Simulation summary

Li2MgO2 (lithium magnesium oxide) in P-3m1, no. 164 was studied in DD-r²SCANH, where its offset of the lowest direct gap above the band gap computed with DD-r²SCANH equals 0.00 eV.

Within DD-r²SCANH with spin-orbit coupling, TlGa2(BO3)3 in C2/c, no. 15 is found to have an offset of the lowest direct gap above the band gap computed with DD-r²SCANH of 0.15 eV.